Calculated properties

crystal; system; functional; remark; Cl-Al distance in the product between the atoms that were meant to bond [Å]
5-coordinate surface site on α-AlF3(01-12); "ligand transfer F* + AlCl(CH3)2 → Cl* + AlF(CH3)2, which hands Cl to a top Al atom (originally bonded to 5 F; already with 1 Cl in place of as many F), periodic surface cell, 1.92 nm² in area"; r2SCAN+rVV10; "other bonds change too; the ligand ends on another atom"; 3.99